DFT results

Si(100)-(2×1) surface with one OH and one H per dimer (all OH on one side of the dimer row) after substitution of Cl for OH at 3.4 sites/nm², recoil ejection of Cl from the surface, PKA: outermost Cl with 1 Cl–Si bond to the surface, direction: outward normal, cell: 1.18 nm², temperature: 0 K / PBEsol on r2SCAN geometries (remark: the same calculation in r2SCAN missed its lab check on differences between elements' cohesive energies) / unrelaxed binding energy of Cl (cost of removal as a neutral atom, all atoms fixed): 4.38 eV